Calculated properties

crystal; space group; theory; compression modulus [GPa]
Cr₃Sn; Pm3̄n, #223; GGA-PBEsol; 217
ScPd₂Ga; Cmcm, #63; MACE-MPA-0 (machine-learned potential); 104
Cd₅ZnSe₄Te₂; P3m1, #156; GGA-PBEsol; 48
Zr₃Ti₃CoSeS; P6̄, #174; MACE-MPA-0 (machine-learned potential); 145
Zr2WGe6; C222; PET-OMat-S (machine-learned potential); 125
MgZn5Se2Te4; P3m1; GGA-PBEsol; 51
Al₆BAs₇; R3m, #160; MACE-MPA-0 (machine-learned potential); 83
half-Heusler TiNiPb; -; r²SCAN; 125